DFT results

Q: What does HSE06 give for Sb on the Se site (SbSe) (6-fold site) in Ge2Se3 in R-3m (1 in 21) (remark: doubtful: it includes the strain energy of another functional's geometry)?
A: The energy of substitution is 0.5 eV.

Task: estimate the revTPSS result for a neutral Zn vacancy (site 2 of 2) in MgZn3Si2O8 in C2 (28-atom cell).
Answer: total spin magnetic moment of the cell 2 Bohr magnetons and largest single-site spin moment (m_max) 0.271 Bohr magnetons

Q: What does HISS give for In3Se4 in C2/m?
A: The theoretical electronic band gap is 0.0 eV.
Experiment gives In3Se4 (phase not stated) an optical gap of 0.55 eV (approximate, self-doped n-type).

Task: estimate the HSE06 result for the (11-20) facet of Mo2AlC in R3m (6.0 Å film).
Answer: theoretical electronic band gap 0.0 eV

Task: estimate the HSE06 result for the (100) facet of Cd2Zn3S2Se3 in Imm2 (6.0 Å film).
Answer: γ_surf 0.4 J m⁻²

Task: estimate the r2SCAN result for the (100) facet of BiPO4 in Cmcm (10.5 Å film).
Answer: theoretical electronic band gap 3.7 eV
In experiments on bulk BiPO4 (phase not stated), the band gap is 3.7 eV.

Q: What does HSE06 give for the (010) facet of ZnInGeAs3 in Cm (4.1 Å film)?
A: The theoretical electronic band gap is 1.9 eV.

Task: estimate the LDA result for the (100) surface of KSnBr3 in Cmcm (6.4 Å film) (remark: doubtful: it includes the strain energy of another functional's geometry).
Answer: γ_surf 0.3 J m⁻²